{"compound": "Ti on Ga's site with added H near the interface of amorphous Al2O3 on β-Ga2O3(-201)", "system": "2.3 Å into the β-Ga2O3 from interface 1", "method": "r²SCAN", "remark": "one site in one model; its depth differs with its charge; not checked against measurements", "binding energy (positive if bound) relative to interstitial H 4.3 Å into the β-Ga2O3 (Fermi level at the VBM of β-Ga2O3) [eV]": -0.06, "binding energy (positive if bound) relative to interstitial H 4.3 Å into the β-Ga2O3 (Fermi level at mid-gap of β-Ga2O3) [eV]": -0.06, "binding energy (positive if bound) relative to interstitial H 4.3 Å into the β-Ga2O3 (Fermi level at the CBM of β-Ga2O3) [eV]": 0.10}